Computed values

1. PbGe7 [P-4m2]: DFT-HSE06 atomic volume 25.0 Å³/atom
2. LiCsSe [P$\bar{6}$m2, No. 187]: HSE06+BSE n(589 nm) with excitonic effects 2.322
3. Ga$_{2}$BaO$_{4}$ [P6$_{3}$22, No. 182], fixed BaAl$_{2}$O$_{4}$ cell: r2SCANh+SOC theoretical lowest direct bandgap 4.574 eV
4. Ru$_{3}$Mo [P6$_{3}$/mmc, No. 194], fixed MoCo$_{3}$ cell: WC N(E) within ~0.2 eV of E$_{F}$ 0.754 states/eV per atom
5. CuZrMg$_{2}$ [P4/mmm, No. 123]: DFT-PBEsol theoretical bandgap energy 0.00 eV
6. rutile RuO$_{2}$, (110) in-plane biaxial strain of +1.5%: GFN1-xTB (tight binding) E$_{strain}$ 4.801 meV per atom, direction-averaged in-plane stress σ$_{ip}$ (positive for tension) 4.708 GPa
7. LiFeSn2O6 [R3]: MACE-MPA-0 (machine-learned potential) (remark: not the ground state) lowest optical-branch frequency at the BZ center (negative for an imaginary mode) 130.1 cm^-1
8. CdGeSeTe [P3m1, No. 156]: r2SCAN+D3(BJ) atomic volume 29.6 Å³/atom
9. InHf$_{8}$ [I4/mmm, No. 139]: DFT-HSE06 N(E) within ~0.4 eV of E$_{F}$ 0.697 states/eV per atom
10. ordered NbAs$_{0.25}$P$_{0.75}$ [C2, No. 5]: DFT-r2SCAN (remark: without LO-TO splitting) highest-frequency Γ mode without LO–TO splitting 391 cm^-1
11. InGa3As2Sb2 [R3m], on the lattice of InAl3As2Sb2: DFT-r2SCAN N(E) within ~0.2 eV of E$_{F}$ 0.024 states/eV per atom
12. BaAs$_{3}$ [C2/m, No. 12], (001) in-plane biaxial strain of +1.6%: DFT-r2SCAN atomic volume 28.6 Å³/atom
13. CoNi3In4 [Im-3m]: DFT-HSE06 K$_{0}$ 122 GPa
14. SnAlTa [Imma, No. 74]: r2SCAN-L (remark: doubtful: the cell and its end members may not have kept one structure) mixing energy relative to TaSn$_{2}$ and TaAl$_{2}$ in the I4/mcm structure 43.58 meV per atom
15. Mn$_{4}$Fe [I4/m, No. 87], under an applied pressure of 4 GPa: optB86b-vdW net magnetic moment μ 0.00 Bohr magnetons per atom
16. LaYTa2O8 [P2]: DFT-PBEsol K$_{0}$ 149 GPa
17. InLiGeF$_{6}$ [P312, No. 149]: LC-ωPBE theoretical bandgap energy 9.93 eV
18. Sm$_{2}$O$_{2}$S [P$\bar{3}$m1, No. 164]: DFT-PBEsol (remark: without LO-TO splitting) highest-frequency Γ mode without LO–TO splitting 407 cm^-1
19. Pt3Al [Pm-3m], -0.8% biaxial strain in the (110) plane: CHGNet 0.3.0 (machine-learned potential) atomic volume 15.1 Å³/atom
20. Bi4S4Br2ICl [Fmm2]: DFT (LDA) atomic volume 29.8 Å³/atom
21. Ba$_{5}$Te$_{3}$SSe [Cm, No. 8], [001]–[010] shear strain: +5.4%: DFT-HSE06 nearest-neighbor distance averaged over all atoms 3.289 Å, shortest Ba–neighbor distance in the first coordination shell 3.181 Å, distance from barium to the furthest atom in its first coordination sphere 3.587 Å
22. Al$_{6}$PdCuSr$_{2}$ [Amm2, No. 38]: DFT-PBEsol atomic volume 20.2 Å³/atom
23. Al$_{8}$NP$_{7}$ [P$\bar{4}$m2, No. 115]: AM05 heat of formation -0.56 eV atom⁻¹
24. La$_{2}$CN$_{2}$O$_{2}$ [P$\bar{3}$m1, No. 164]: SevenNet-0 (machine-learned potential) lowest optical-branch frequency at the BZ center (negative for an imaginary mode) 84.14 cm^-1